Ti substituting for Al at the Σ5 (210)[001] symmetric tilt grain boundary in L12 Al3Sc, 0.89 solute atoms per nm² | GGA-PBEsol (remark: not checked against measurements) | E$_{seg}$ at the most stable site vs. the same site type in bulk Al$_{3}$Sc (negative if bound) -0.52 eV